Relaxed structures from a DFT study of H2 adsorbed on Al-terminated Al3Ta(110) precovered with 8.6 CH3 per nm²

They can include metastable forms and reference structures, such as a clean host or a free molecule. Learned potentials proposed many of the starting structures, and made any amorphous part.

A slab (Al66C12H38Ta18), relaxed in rev-vdW-DF2 with the first 48 atoms held:
134
Lattice="10.8783 0 0 -2.7196 12.8247 0 0 0 25" pbc="T T F"
Al 1.36 2.138 6
Al 4.079 2.138 6
Al 6.799 2.138 6
Al 9.518 2.138 6
Al -1.36 6.412 6
Al 1.36 6.412 6
Al 4.079 6.412 6
Al 6.799 6.412 6
Al -1.36 10.687 6
Al 1.36 10.687 6
Al 4.079 10.687 6
Al 6.799 10.687 6
Al 0 0 7.36
Ta 2.72 0 7.36
Al 5.439 0 7.36
Ta 8.159 0 7.36
Ta 0 4.275 7.36
Al 2.72 4.275 7.36
Ta 5.439 4.275 7.36
Al 8.159 4.275 7.36
Al 0 8.55 7.36
Ta 2.72 8.55 7.36
Al 5.439 8.55 7.36
Ta 8.159 8.55 7.36
Al 1.36 2.138 8.72
Al 4.079 2.138 8.72
Al 6.799 2.138 8.72
Al 9.518 2.138 8.72
Al -1.36 6.412 8.72
Al 1.36 6.412 8.72
Al 4.079 6.412 8.72
Al 6.799 6.412 8.72
Al -1.36 10.687 8.72
Al 1.36 10.687 8.72
Al 4.079 10.687 8.72
Al 6.799 10.687 8.72
Ta 0 0 10.079
Al 2.72 0 10.079
Ta 5.439 0 10.079
Al 8.159 0 10.079
Al 0 4.275 10.079
Ta 2.72 4.275 10.079
Al 5.439 4.275 10.079
Ta 8.159 4.275 10.079
Ta 0 8.55 10.079
Al 2.72 8.55 10.079
Ta 5.439 8.55 10.079
Al 8.159 8.55 10.079
Al 4.068 2.147 11.449
Al 6.817 2.143 11.448
Al 1.367 2.151 11.399
Al 1.346 6.419 11.44
Al 4.094 6.437 11.443
Al 6.806 6.429 11.387
Al 1.343 10.714 11.391
Al 4.049 10.7 11.442
Al 9.544 2.104 11.476
Al 9.506 6.369 11.459
Al -1.365 10.651 11.463
Al 6.79 10.671 11.454
Ta 5.465 4.295 12.692
Ta 2.687 8.569 12.691
Ta 5.412 12.797 12.684
Ta 0.055 4.248 12.808
Ta 8.103 8.492 12.815
Ta -0.003 12.806 12.85
Al 5.461 0.106 12.945
Al 2.777 4.381 12.888
Al -0.055 8.485 12.935
Al 5.364 8.659 12.907
Al 8.147 12.755 12.947
Al 8.207 4.146 12.98
Al 1.376 2.089 13.995
Al 6.779 6.268 13.984
Al 1.354 10.587 13.984
Al 4.101 2.295 14.237
Al -1.317 6.249 14.235
Al 1.401 6.583 14.21
Al -1.452 10.506 14.247
Al 9.435 1.848 14.273
Al 6.779 2.167 14.256
Al 4.095 6.374 14.258
Al 4.029 10.684 14.26
Al 6.708 10.913 14.274
H 0.287 4.407 15.023
H 7.72 8.665 14.987
H 3.01 0.083 15.105
C 7.01 7.817 15.247
C 1.027 3.592 15.284
C 1.048 12.093 15.299
H 6.064 8.297 15.521
H 1.949 4.105 15.576
H 1.981 12.596 15.58
H 7.473 7.39 16.146
C 9.839 1.529 16.216
C 3.751 2.307 16.234
C 6.906 2.617 16.221
H 0.566 3.134 16.167
C 9.143 5.796 16.164
C 1.198 6.948 16.184
C -1.031 10.019 16.163
C 3.713 10.481 16.247
H 0.629 11.593 16.181
H 8.162 5.311 16.29
C 4.337 6.278 16.258
H -0.033 9.568 16.276
C 6.89 11.012 16.278
H -0.076 1.023 16.388
H 0.265 7.478 16.407
H 2.031 7.617 16.447
H 2.76 1.917 16.512
H 7.859 3.102 16.464
H 6.102 3.324 16.463
H -0.978 5.072 16.503
H 5.303 5.817 16.517
H -1.761 9.255 16.472
H 2.726 10.042 16.461
H 9.046 0.847 16.552
H 3.828 3.34 16.607
H 6.008 11.553 16.643
H 7.772 11.598 16.563
H 3.547 5.654 16.703
H 4.284 7.268 16.736
H 4.466 9.799 16.672
H 4.5 1.707 16.767
H 1.246 6.059 16.829
H 6.938 10.044 16.794
H 3.786 11.44 16.786
H 6.805 1.729 16.866
H 9.797 2.422 16.856
H 9.19 6.655 16.851
H -1.11 10.852 16.875
H 2.076 0.382 18.464
H 1.386 0.119 18.604

A slab (Al66C12H38Ta18), relaxed in rev-vdW-DF2 with the first 48 atoms held:
134
Lattice="10.8783 0 0 -2.7196 12.8247 0 0 0 25" pbc="T T F"
Al 1.36 2.138 6
Al 4.079 2.138 6
Al 6.799 2.138 6
Al 9.518 2.138 6
Al -1.36 6.412 6
Al 1.36 6.412 6
Al 4.079 6.412 6
Al 6.799 6.412 6
Al -1.36 10.687 6
Al 1.36 10.687 6
Al 4.079 10.687 6
Al 6.799 10.687 6
Al 0 0 7.36
Ta 2.72 0 7.36
Al 5.439 0 7.36
Ta 8.159 0 7.36
Ta 0 4.275 7.36
Al 2.72 4.275 7.36
Ta 5.439 4.275 7.36
Al 8.159 4.275 7.36
Al 0 8.55 7.36
Ta 2.72 8.55 7.36
Al 5.439 8.55 7.36
Ta 8.159 8.55 7.36
Al 1.36 2.138 8.72
Al 4.079 2.138 8.72
Al 6.799 2.138 8.72
Al 9.518 2.138 8.72
Al -1.36 6.412 8.72
Al 1.36 6.412 8.72
Al 4.079 6.412 8.72
Al 6.799 6.412 8.72
Al -1.36 10.687 8.72
Al 1.36 10.687 8.72
Al 4.079 10.687 8.72
Al 6.799 10.687 8.72
Ta 0 0 10.079
Al 2.72 0 10.079
Ta 5.439 0 10.079
Al 8.159 0 10.079
Al 0 4.275 10.079
Ta 2.72 4.275 10.079
Al 5.439 4.275 10.079
Ta 8.159 4.275 10.079
Ta 0 8.55 10.079
Al 2.72 8.55 10.079
Ta 5.439 8.55 10.079
Al 8.159 8.55 10.079
Al 4.067 2.147 11.449
Al 6.817 2.144 11.448
Al 1.366 2.151 11.399
Al 1.346 6.419 11.44
Al 4.094 6.437 11.443
Al 6.805 6.429 11.387
Al 1.342 10.714 11.391
Al 4.049 10.7 11.442
Al 9.543 2.104 11.476
Al 9.506 6.369 11.458
Al -1.365 10.651 11.463
Al 6.79 10.671 11.454
Ta 5.464 4.295 12.692
Ta 2.686 8.569 12.691
Ta 5.411 12.797 12.684
Ta 0.054 4.248 12.808
Ta 8.103 8.492 12.815
Ta -0.004 12.806 12.85
Al 5.461 0.107 12.945
Al 2.776 4.381 12.888
Al -0.056 8.485 12.934
Al 5.364 8.659 12.907
Al 8.147 12.755 12.947
Al 8.206 4.147 12.98
Al 1.375 2.089 13.995
Al 6.779 6.268 13.984
Al 1.353 10.588 13.984
Al 4.101 2.295 14.237
Al -1.317 6.249 14.235
Al 1.401 6.583 14.21
Al -1.453 10.507 14.247
Al 9.434 1.849 14.272
Al 6.778 2.168 14.256
Al 4.094 6.374 14.258
Al 4.029 10.685 14.26
Al 6.707 10.914 14.274
H 0.285 4.407 15.023
H 7.719 8.665 14.986
H 3.009 0.085 15.102
C 7.009 7.817 15.246
C 1.026 3.593 15.284
C 1.047 12.094 15.298
H 6.063 8.298 15.521
H 1.948 4.106 15.576
H 1.979 12.597 15.58
H 7.472 7.39 16.145
C 9.836 1.53 16.215
C 3.75 2.307 16.234
C 6.905 2.619 16.221
H 0.565 3.134 16.167
C 9.143 5.798 16.164
C 1.198 6.948 16.184
C -1.032 10.018 16.162
C 3.711 10.483 16.247
H 0.626 11.595 16.18
H 8.162 5.312 16.29
C 4.337 6.279 16.258
H -0.034 9.568 16.275
C 6.889 11.012 16.279
H -0.079 1.025 16.388
H 0.265 7.477 16.408
H 2.031 7.618 16.446
H 2.76 1.917 16.512
H 7.857 3.104 16.464
H 6.1 3.326 16.462
H -0.978 5.074 16.503
H 5.303 5.819 16.518
H -1.761 9.254 16.47
H 2.724 10.045 16.462
H 9.043 0.849 16.552
H 3.825 3.34 16.607
H 6.006 11.553 16.644
H 7.771 11.599 16.563
H 3.547 5.654 16.703
H 4.282 7.269 16.736
H 4.463 9.801 16.673
H 4.5 1.708 16.767
H 1.248 6.059 16.828
H 9.189 6.657 16.85
H 6.936 10.044 16.795
H 3.784 11.443 16.785
H 6.803 1.732 16.867
H 9.795 2.424 16.855
H -1.112 10.851 16.875
H 2.05 0.334 18.439
H 1.345 0.111 18.57

A slab (Al66C12H38Ta18), relaxed in rev-vdW-DF2 with the first 48 atoms held:
134
Lattice="10.8783 0 0 -2.7196 12.8247 0 0 0 25" pbc="T T F"
Al 1.36 2.138 6
Al 4.079 2.138 6
Al 6.799 2.138 6
Al 9.518 2.138 6
Al -1.36 6.412 6
Al 1.36 6.412 6
Al 4.079 6.412 6
Al 6.799 6.412 6
Al -1.36 10.687 6
Al 1.36 10.687 6
Al 4.079 10.687 6
Al 6.799 10.687 6
Al 0 0 7.36
Ta 2.72 0 7.36
Al 5.439 0 7.36
Ta 8.159 0 7.36
Ta 0 4.275 7.36
Al 2.72 4.275 7.36
Ta 5.439 4.275 7.36
Al 8.159 4.275 7.36
Al 0 8.55 7.36
Ta 2.72 8.55 7.36
Al 5.439 8.55 7.36
Ta 8.159 8.55 7.36
Al 1.36 2.138 8.72
Al 4.079 2.138 8.72
Al 6.799 2.138 8.72
Al 9.518 2.138 8.72
Al -1.36 6.412 8.72
Al 1.36 6.412 8.72
Al 4.079 6.412 8.72
Al 6.799 6.412 8.72
Al -1.36 10.687 8.72
Al 1.36 10.687 8.72
Al 4.079 10.687 8.72
Al 6.799 10.687 8.72
Ta 0 0 10.079
Al 2.72 0 10.079
Ta 5.439 0 10.079
Al 8.159 0 10.079
Al 0 4.275 10.079
Ta 2.72 4.275 10.079
Al 5.439 4.275 10.079
Ta 8.159 4.275 10.079
Ta 0 8.55 10.079
Al 2.72 8.55 10.079
Ta 5.439 8.55 10.079
Al 8.159 8.55 10.079
Al 4.068 2.147 11.449
Al 6.817 2.143 11.448
Al 1.366 2.151 11.398
Al 1.346 6.419 11.439
Al 4.094 6.437 11.443
Al 6.806 6.429 11.388
Al 1.343 10.715 11.39
Al 4.049 10.7 11.442
Al 9.544 2.104 11.477
Al 9.506 6.37 11.459
Al -1.365 10.651 11.463
Al 6.789 10.671 11.454
Ta 5.464 4.295 12.693
Ta 2.687 8.569 12.691
Ta 5.411 12.797 12.685
Ta 0.055 4.248 12.807
Ta 8.103 8.492 12.816
Ta -0.003 12.806 12.848
Al 5.461 0.108 12.944
Al 2.777 4.381 12.887
Al -0.055 8.486 12.935
Al 5.364 8.658 12.908
Al 8.147 12.754 12.947
Al 8.207 4.146 12.981
Al 1.375 2.088 13.992
Al 6.779 6.268 13.984
Al 1.353 10.587 13.983
Al 4.1 2.296 14.24
Al -1.317 6.248 14.235
Al 1.402 6.583 14.208
Al -1.452 10.507 14.248
Al 9.435 1.845 14.275
Al 6.778 2.167 14.257
Al 4.095 6.372 14.259
Al 4.029 10.684 14.259
Al 6.707 10.912 14.273
H 0.285 4.412 15.011
H 7.722 8.663 14.991
H 3.012 0.084 15.1
C 7.012 7.815 15.25
C 1.024 3.595 15.275
C 1.052 12.095 15.295
H 6.066 8.295 15.525
H 1.945 4.108 15.572
H 1.984 12.599 15.575
H 7.475 7.386 16.148
C 9.841 1.532 16.22
C 3.744 2.303 16.237
C 6.904 2.615 16.223
H 0.558 3.142 16.156
C 9.149 5.796 16.165
C 1.197 6.955 16.18
C -1.037 10.034 16.169
C 3.708 10.477 16.245
H 0.634 11.597 16.179
H 8.169 5.309 16.293
C 4.334 6.276 16.259
H -0.041 9.582 16.29
C 6.879 11.013 16.278
H -0.072 1.029 16.393
H 0.265 7.489 16.399
H 2.032 7.622 16.441
H 2.756 1.903 16.514
H 7.855 3.101 16.467
H 6.099 3.322 16.465
H -0.971 5.074 16.503
H 5.299 5.812 16.519
H -1.771 9.276 16.484
H 2.721 10.037 16.456
H 9.05 0.85 16.56
H 3.811 3.337 16.609
H 5.996 11.556 16.638
H 7.76 11.599 16.567
H 3.542 5.654 16.703
H 4.283 7.266 16.738
H 4.46 9.795 16.671
H 4.498 1.711 16.772
H 1.243 6.068 16.828
H 6.923 10.046 16.796
H 3.778 11.435 16.786
H 6.802 1.728 16.868
H 9.799 2.427 16.857
H 9.195 6.655 16.852
H -1.117 10.875 16.874
H 1.674 3.692 18.643
H 1.095 4.123 18.85

A slab (Al66C12H38Ta18), relaxed in rev-vdW-DF2 with the first 48 atoms held:
134
Lattice="10.8783 0 0 -2.7196 12.8247 0 0 0 25" pbc="T T F"
Al 1.36 2.138 6
Al 4.079 2.138 6
Al 6.799 2.138 6
Al 9.518 2.138 6
Al -1.36 6.412 6
Al 1.36 6.412 6
Al 4.079 6.412 6
Al 6.799 6.412 6
Al -1.36 10.687 6
Al 1.36 10.687 6
Al 4.079 10.687 6
Al 6.799 10.687 6
Al 0 0 7.36
Ta 2.72 0 7.36
Al 5.439 0 7.36
Ta 8.159 0 7.36
Ta 0 4.275 7.36
Al 2.72 4.275 7.36
Ta 5.439 4.275 7.36
Al 8.159 4.275 7.36
Al 0 8.55 7.36
Ta 2.72 8.55 7.36
Al 5.439 8.55 7.36
Ta 8.159 8.55 7.36
Al 1.36 2.138 8.72
Al 4.079 2.138 8.72
Al 6.799 2.138 8.72
Al 9.518 2.138 8.72
Al -1.36 6.412 8.72
Al 1.36 6.412 8.72
Al 4.079 6.412 8.72
Al 6.799 6.412 8.72
Al -1.36 10.687 8.72
Al 1.36 10.687 8.72
Al 4.079 10.687 8.72
Al 6.799 10.687 8.72
Ta 0 0 10.079
Al 2.72 0 10.079
Ta 5.439 0 10.079
Al 8.159 0 10.079
Al 0 4.275 10.079
Ta 2.72 4.275 10.079
Al 5.439 4.275 10.079
Ta 8.159 4.275 10.079
Ta 0 8.55 10.079
Al 2.72 8.55 10.079
Ta 5.439 8.55 10.079
Al 8.159 8.55 10.079
Al 4.068 2.147 11.449
Al 6.817 2.144 11.448
Al 1.367 2.151 11.398
Al 1.346 6.419 11.439
Al 4.094 6.437 11.443
Al 6.806 6.429 11.388
Al 1.343 10.715 11.39
Al 4.049 10.7 11.442
Al 9.544 2.104 11.477
Al 9.506 6.37 11.459
Al -1.365 10.651 11.463
Al 6.79 10.671 11.454
Ta 5.465 4.295 12.693
Ta 2.687 8.569 12.691
Ta 5.411 12.797 12.685
Ta 0.055 4.248 12.807
Ta 8.104 8.492 12.816
Ta -0.003 12.806 12.849
Al 5.461 0.107 12.944
Al 2.777 4.381 12.887
Al -0.055 8.486 12.935
Al 5.364 8.658 12.908
Al 8.147 12.754 12.947
Al 8.207 4.146 12.981
Al 1.375 2.088 13.993
Al 6.78 6.269 13.984
Al 1.353 10.587 13.983
Al 4.1 2.295 14.239
Al -1.316 6.249 14.236
Al 1.402 6.583 14.208
Al -1.452 10.507 14.248
Al 9.435 1.846 14.275
Al 6.778 2.168 14.257
Al 4.095 6.372 14.259
Al 4.029 10.684 14.259
Al 6.707 10.912 14.273
H 0.287 4.412 15.013
H 7.722 8.663 14.991
H 3.012 0.084 15.1
C 7.012 7.815 15.25
C 1.026 3.595 15.277
C 1.052 12.095 15.295
H 6.066 8.296 15.525
H 1.947 4.109 15.572
H 1.984 12.599 15.575
H 7.475 7.387 16.148
C 9.842 1.533 16.22
C 3.747 2.303 16.236
C 6.905 2.618 16.222
H 0.561 3.142 16.159
C 9.149 5.798 16.166
C 1.199 6.955 16.181
C -1.036 10.032 16.169
C 3.709 10.479 16.245
H 0.634 11.597 16.179
H 8.17 5.311 16.294
C 4.335 6.276 16.259
H -0.04 9.58 16.288
C 6.881 11.013 16.278
H -0.071 1.029 16.393
H 0.267 7.489 16.4
H 2.033 7.623 16.441
H 2.759 1.905 16.514
H 7.857 3.104 16.465
H 6.101 3.325 16.463
H -0.97 5.076 16.504
H 5.3 5.813 16.519
H -1.769 9.274 16.483
H 2.722 10.038 16.457
H 9.051 0.851 16.561
H 3.815 3.337 16.608
H 5.998 11.556 16.638
H 7.762 11.599 16.566
H 3.543 5.655 16.704
H 4.284 7.267 16.737
H 4.462 9.797 16.671
H 4.501 1.71 16.771
H 1.245 6.068 16.827
H 6.925 10.046 16.796
H 3.78 11.437 16.786
H 6.804 1.731 16.868
H 9.8 2.428 16.857
H 9.196 6.657 16.851
H -1.115 10.873 16.874
H 1.829 3.748 18.63
H 1.279 4.206 18.86

A slab (Al66C12H38Ta18), relaxed in rev-vdW-DF2 with the first 48 atoms held:
134
Lattice="10.8783 0 0 -2.7196 12.8247 0 0 0 25" pbc="T T F"
Al 1.36 2.138 6
Al 4.079 2.138 6
Al 6.799 2.138 6
Al 9.518 2.138 6
Al -1.36 6.412 6
Al 1.36 6.412 6
Al 4.079 6.412 6
Al 6.799 6.412 6
Al -1.36 10.687 6
Al 1.36 10.687 6
Al 4.079 10.687 6
Al 6.799 10.687 6
Al 0 0 7.36
Ta 2.72 0 7.36
Al 5.439 0 7.36
Ta 8.159 0 7.36
Ta 0 4.275 7.36
Al 2.72 4.275 7.36
Ta 5.439 4.275 7.36
Al 8.159 4.275 7.36
Al 0 8.55 7.36
Ta 2.72 8.55 7.36
Al 5.439 8.55 7.36
Ta 8.159 8.55 7.36
Al 1.36 2.138 8.72
Al 4.079 2.138 8.72
Al 6.799 2.138 8.72
Al 9.518 2.138 8.72
Al -1.36 6.412 8.72
Al 1.36 6.412 8.72
Al 4.079 6.412 8.72
Al 6.799 6.412 8.72
Al -1.36 10.687 8.72
Al 1.36 10.687 8.72
Al 4.079 10.687 8.72
Al 6.799 10.687 8.72
Ta 0 0 10.079
Al 2.72 0 10.079
Ta 5.439 0 10.079
Al 8.159 0 10.079
Al 0 4.275 10.079
Ta 2.72 4.275 10.079
Al 5.439 4.275 10.079
Ta 8.159 4.275 10.079
Ta 0 8.55 10.079
Al 2.72 8.55 10.079
Ta 5.439 8.55 10.079
Al 8.159 8.55 10.079
Al 4.068 2.147 11.449
Al 6.817 2.144 11.448
Al 1.367 2.151 11.399
Al 1.346 6.419 11.44
Al 4.094 6.437 11.443
Al 6.806 6.429 11.387
Al 1.343 10.714 11.39
Al 4.049 10.7 11.442
Al 9.544 2.105 11.476
Al 9.506 6.369 11.459
Al -1.365 10.651 11.463
Al 6.79 10.671 11.454
Ta 5.465 4.295 12.693
Ta 2.687 8.569 12.691
Ta 5.411 12.797 12.684
Ta 0.055 4.248 12.808
Ta 8.103 8.492 12.815
Ta -0.003 12.806 12.849
Al 5.461 0.107 12.944
Al 2.777 4.381 12.888
Al -0.055 8.485 12.935
Al 5.364 8.659 12.907
Al 8.147 12.755 12.947
Al 8.207 4.146 12.98
Al 1.375 2.09 13.995
Al 6.78 6.267 13.983
Al 1.353 10.587 13.983
Al 4.1 2.295 14.239
Al -1.316 6.25 14.235
Al 1.402 6.583 14.21
Al -1.452 10.507 14.248
Al 9.435 1.846 14.275
Al 6.778 2.168 14.256
Al 4.095 6.374 14.258
Al 4.029 10.684 14.26
Al 6.707 10.915 14.273
H 0.286 4.408 15.022
H 7.722 8.669 14.978
H 3.011 0.083 15.101
C 7.014 7.82 15.239
C 1.026 3.593 15.284
C 1.05 12.093 15.296
H 6.069 8.3 15.518
H 1.948 4.106 15.576
H 1.982 12.597 15.576
H 7.48 7.396 16.137
C 9.838 1.53 16.219
C 3.747 2.301 16.237
C 6.905 2.621 16.221
H 0.565 3.135 16.166
C 9.143 5.8 16.164
C 1.198 6.951 16.184
C -1.038 10.029 16.168
C 3.709 10.477 16.246
H 0.632 11.595 16.18
H 8.162 5.316 16.291
C 4.338 6.281 16.258
H -0.043 9.577 16.287
C 6.881 11.012 16.278
H -0.076 1.026 16.393
H 0.266 7.484 16.404
H 2.033 7.618 16.446
H 2.761 1.901 16.516
H 7.857 3.109 16.463
H 6.1 3.327 16.461
H -0.979 5.076 16.505
H 5.305 5.822 16.518
H -1.773 9.271 16.481
H 2.722 10.036 16.458
H 9.046 0.849 16.558
H 3.814 3.335 16.611
H 5.998 11.554 16.639
H 7.762 11.597 16.568
H 3.549 5.656 16.704
H 4.282 7.272 16.734
H 4.463 9.795 16.672
H 4.503 1.709 16.769
H 1.244 6.063 16.83
H 6.923 10.044 16.793
H 3.779 11.434 16.787
H 6.805 1.735 16.868
H 9.795 2.425 16.857
H 9.189 6.659 16.85
H -1.117 10.869 16.875
H 6.399 7.618 18.656
H 6.883 8.154 18.864
